Calculated properties

| Crystal | Symmetry | Functional | Remark | Maximum zone-center phonon frequency (no LO-TO splitting) [cm-1] |
|---|---|---|---|---|
| Pb2ZrSnO6 | I4/m | SevenNet-0 (machine-learned potential) | without LO-TO splitting | 729 |